HSE06 hybrid DFT run on K2NiH4 (space group I4/mmm), under +2.25% shear between [001] and [100] finished: calculated bandgap = 3.1 eV
r2SCAN+D3(BJ) run on BS (space group P-3m1) finished: elastic stiffness c33 = 35.57 GPa, elastic stiffness c44 = 6.68 GPa, Voigt-Reuss-Hill Poisson ratio ν_VRH = 0.208
r2SCAN meta-GGA run on Ru2Si3Ge (space group Pn-3m), on the lattice of Co2Si3Ge finished: mean NN distance = 2.329 angstrom, average of the 8 shortest interatomic distances from the Ru site = 2.329 angstrom
DFT (PBEsol) run on HfZrIn6 (space group P4/nmm) finished: electronic DOS in a window of about ±0.4 eV centered on the Fermi energy = 0.315 states/eV per atom
PET-OMat-S (machine-learned potential) run on Pt5Cu2Al7 (space group Cmmm) finished: ΔHf = -0.8 eV/atom
HSE06 hybrid DFT run on BaAg2 (space group Imma), cell parameters taken from BaZn2 finished: incompressibility = 44 GPa
PBEsol+SOC run on La2Ru3CoZn4 (space group P-4m2) finished: electronic DOS in a window of about ±0.2 eV centered on the Fermi energy = 1.131 states/eV per atom, highest spin magnetic moment among all atomic sites = 1.000 Bohr magnetons, maximum absolute m_orb over all atomic sites = 0.108 Bohr magnetons
r2SCAN meta-GGA run on Ba4SO3 (space group P-43m) finished: ΔHf = -2.5 eV/atom